DFT results

| formula | symmetry | case | method | ⁶⁹Ga quadrupole coupling constant [MHz] | integrated spin magnetization in the atom's Voronoi volume [electrons] |
|---|---|---|---|---|---|
| wurtzite GaN | P6$_3$mc | indium dopant on a gallium site complexed with a lithium dopant on a gallium site, charge 0, spin 1, about C1 symmetry, nucleus: Ga with 4 N at 1.92 to 1.95 Å, 1.95 Å from the atom with the most spin | PBEsol on HSE06 geometries | 9.44 | -0.001 |